Calculated properties

Calculations on an O atom (bonded to 3 In and 1 Zn at 2.00 to 2.22 Å) in amorphous InGaZnO4 generated with a cooling rate of 270 K/ps (pristine structure from quench run 6) with r²SCAN (remark: such values missed their lab check; a learned potential made the glass; the sign means little, as η is near 1) yield a ¹⁷O QCC (C_Q) of -1.91 MHz and an EFG tensor asymmetry of 0.90.